Calculated properties

Task: estimate the r2SCAN meta-GGA result for Hf2Ni2Zn (P4/mbm).
Answer: shear modulus μ 53.4 GPa, E 143 GPa, Poisson's ratio ν 0.34, density ρ 11.5 g/cm³, incompressibility K 151 GPa and universal elastic anisotropy (AU) 0.28

Task: estimate the r2SCAN+U result for BiCrNiO5 (No. 2).
Answer: shear modulus μ 38.7 GPa, E 97.9 GPa, Poisson's ratio ν 0.27, density ρ 6.37 g/cm³, incompressibility K 67.1 GPa and universal elastic anisotropy (AU) 1.2

Q: What does r2SCAN meta-GGA give for Ag2O12P4Sr (No. 125)?
A: The shear modulus μ is 30.1 GPa, the E is 79.7 GPa, the Poisson's ratio ν is 0.33, the density ρ is 4.08 g/cm³, the incompressibility K is 76.7 GPa and the universal elastic anisotropy (AU) is 0.19.

Task: estimate the r2SCAN+U+rVV10 result for F6Sn2V (No. 12).
Answer: shear modulus μ 16.7 GPa, E 42.9 GPa, Poisson's ratio ν 0.29, density ρ 5.08 g/cm³, incompressibility K 25.4 GPa and universal elastic anisotropy (AU) 4.0

Q: What does r2SCAN+rVV10 give for p-dichlorobenzene (C6H4Cl2) (No. 14)?
A: The shear modulus μ is 5.2 GPa, the E is 13.6 GPa, the Poisson's ratio ν is 0.30, the density ρ is 1.67 g/cm³, the incompressibility K is 10.8 GPa and the universal elastic anisotropy (AU) is 0.53.

Q: What does r2SCAN meta-GGA give for GaPt5Ti (No. 123)?
A: The shear modulus μ is 97.8 GPa, the E is 255 GPa, the Poisson's ratio ν is 0.30, the density ρ is 16.5 g/cm³, the incompressibility K is 216 GPa and the universal elastic anisotropy (AU) is 0.30.

Task: estimate the r2SCAN meta-GGA result for Mg3PdAg (Cmcm).
Answer: shear modulus μ 28.6 GPa, E 75.2 GPa, Poisson's ratio ν 0.31, density ρ 5.34 g/cm³, incompressibility K 64.2 GPa and universal elastic anisotropy (AU) 4.4

Task: estimate the r2SCAN+U result for GeNiO4Zn (No. 91).
Answer: shear modulus μ 82.9 GPa, E 218 GPa, Poisson's ratio ν 0.31, density ρ 6.06 g/cm³, incompressibility K 193 GPa and universal elastic anisotropy (AU) 0.59

Task: estimate the r2SCAN+rVV10 result for WMoS4 (P-6m2).
Answer: shear modulus μ 41.4 GPa, E 101 GPa, Poisson's ratio ν 0.22, density ρ 6.24 g/cm³, incompressibility K 40.9 GPa and universal elastic anisotropy (AU) 5.9

Q: What does r2SCAN+rVV10 give for F2H8N2O6P2 (No. 15)?
A: The shear modulus μ is 10.3 GPa, the E is 28.0 GPa, the Poisson's ratio ν is 0.35, the density ρ is 2.03 g/cm³, the incompressibility K is 30.8 GPa and the universal elastic anisotropy (AU) is 2.3.

Q: What does r2SCAN+U give for Fe2TiV3(PO4)6 (P1)?
A: The shear modulus μ is 44.5 GPa, the E is 121 GPa, the Poisson's ratio ν is 0.36, the density ρ is 3.36 g/cm³, the incompressibility K is 142 GPa and the universal elastic anisotropy (AU) is 1.8.

Task: estimate the r2SCAN meta-GGA result for InSc2Y (No. 123).
Answer: shear modulus μ 36.4 GPa, E 90.1 GPa, Poisson's ratio ν 0.24, density ρ 4.84 g/cm³, incompressibility K 56.8 GPa and universal elastic anisotropy (AU) 0.25

Q: What does r2SCAN+rVV10 give for AuN4Sr8 (No. 166)?
A: The shear modulus μ is 16.9 GPa, the E is 43.6 GPa, the Poisson's ratio ν is 0.29, the density ρ is 4.34 g/cm³, the incompressibility K is 34.2 GPa and the universal elastic anisotropy (AU) is 1.9.

Q: What does r2SCAN+rVV10 give for La6Si2Te3S (C2/m)?
A: The shear modulus μ is 34.9 GPa, the E is 88.4 GPa, the Poisson's ratio ν is 0.26, the density ρ is 5.77 g/cm³, the incompressibility K is 62.5 GPa and the universal elastic anisotropy (AU) is 1.6.

Q: What does r2SCAN meta-GGA give for NP2Sc6 (No. 14)?
A: The shear modulus μ is 62.2 GPa, the E is 153 GPa, the Poisson's ratio ν is 0.23, the density ρ is 3.51 g/cm³, the incompressibility K is 91.5 GPa and the universal elastic anisotropy (AU) is 0.39.

Q: What does r2SCAN meta-GGA give for Co3Fe (No. 10)?
A: The shear modulus μ is 109 GPa, the E is 277 GPa, the Poisson's ratio ν is 0.27, the density ρ is 8.63 g/cm³, the incompressibility K is 202 GPa and the universal elastic anisotropy (AU) is 0.87.

Task: estimate the r2SCAN meta-GGA result for AuCCoSc2 (No. 123).
Answer: shear modulus μ 72.3 GPa, E 184 GPa, Poisson's ratio ν 0.27, density ρ 7.76 g/cm³, incompressibility K 132 GPa and universal elastic anisotropy (AU) 0.71

Q: What does r2SCAN+rVV10 give for Cu2ScTe3 (No. 12)?
A: The shear modulus μ is 20.6 GPa, the E is 53.5 GPa, the Poisson's ratio ν is 0.30, the density ρ is 6.24 g/cm³, the incompressibility K is 43.2 GPa and the universal elastic anisotropy (AU) is 0.23.

Task: estimate the r2SCAN meta-GGA result for Sr2AuGa3Al4 (P-4m2).
Answer: shear modulus μ 35.4 GPa, E 90.0 GPa, Poisson's ratio ν 0.27, density ρ 5.44 g/cm³, incompressibility K 65.1 GPa and universal elastic anisotropy (AU) 0.04

Task: estimate the r2SCAN meta-GGA result for Ir2Sr2Zn (No. 71).
Answer: shear modulus μ 33.9 GPa, E 89.2 GPa, Poisson's ratio ν 0.32, density ρ 9.12 g/cm³, incompressibility K 76.1 GPa and universal elastic anisotropy (AU) 0.58

Task: estimate the r2SCAN meta-GGA result for AgMn2Zr3 (No. 123).
Answer: shear modulus μ 38.2 GPa, E 100 GPa, Poisson's ratio ν 0.31, density ρ 7.04 g/cm³, incompressibility K 89.2 GPa and universal elastic anisotropy (AU) 2.0

Task: estimate the r2SCAN meta-GGA result for V5Mn4Ir (P4/mmm).
Answer: shear modulus μ 83.3 GPa, E 201 GPa, Poisson's ratio ν 0.20, density ρ 8.23 g/cm³, incompressibility K 113 GPa and universal elastic anisotropy (AU) 0.27

Task: estimate the r2SCAN meta-GGA result for aluminium tantalate (AlTaO4) (No. 12).
Answer: shear modulus μ 87.6 GPa, E 229 GPa, Poisson's ratio ν 0.31, density ρ 6.41 g/cm³, incompressibility K 201 GPa and universal elastic anisotropy (AU) 0.45
Experiment gives AlTaO4 (alumotantite, Pbcn) a density of 7.47 g/cm³.

Task: estimate the r2SCAN meta-GGA result for Ca2ZnWO6 (C2/m).
Answer: shear modulus μ 62.3 GPa, E 165 GPa, Poisson's ratio ν 0.32, density ρ 6.02 g/cm³, incompressibility K 153 GPa and universal elastic anisotropy (AU) 0.31